DFT results

At the HSE06+D3 level, CaAgSeCl (space group R3̄m, no. 166) (-1.5% biaxial strain in the (0001) plane) shows a theoretical VBM–CBM gap of 2.61 eV.

At the r2SCAN meta-GGA level, Zr₄AuAg (space group P4/mmm, no. 123) shows an average DOS within approximately ±0.2 eV of the Fermi level of 0.488 states/eV per atom, an orientationally averaged unscreened plasma frequency of 3.525 eV, a basal-plane Drude plasma energy ħω_p of 3.526 eV, an intraband plasma energy for polarisation parallel to the c axis of 3.521 eV, a directionally averaged resistivity–mean free path product of 19.94 10⁻¹⁶ Ω m² and a bulk resistivity × MFP, basal plane of 19.80 10⁻¹⁶ Ω m².